{"compound": "ThB2C", "space_group": "R-3m", "method": "r²SCAN", "plasma energy [eV]": 3.96, "rms Fermi velocity ⟨v_F²⟩^(1/2) [×10⁵ m/s]": 6.92, "figure of merit ρ_0λ [×10⁻¹⁶ Ω m²]": 22.3, "minimum unscreened plasma frequency [eV]": 3.47, "ħω_p (max) [eV]": 4.18, "figure of merit ρλ along the optimal transport axis [×10⁻¹⁶ Ω m²]": 20.1}
{"compound": "Hf2Pd6Au", "space_group": "C2/m", "method": "r²SCAN", "plasma energy [eV]": 3.53, "rms Fermi velocity ⟨v_F²⟩^(1/2) [×10⁵ m/s]": 3.48, "figure of merit ρ_0λ [×10⁻¹⁶ Ω m²]": 15.8, "minimum unscreened plasma frequency [eV]": 3.36, "ħω_p (max) [eV]": 3.82, "figure of merit ρλ along the optimal transport axis [×10⁻¹⁶ Ω m²]": 14.5}